r2SCAN gives amorphous Fe74P18Si8 (remark: a learned potential made the glass) a density ρ of 6.957 g/cm^3, a ⟨CN⟩ of 12.1, an average bond distance of 2.555 Å and a formation energy of -0.144 eV/atom.